At the r2SCAN+rVV10 level, CoAl3O6 [R3] shows a calculated bandgap of 2.44 eV.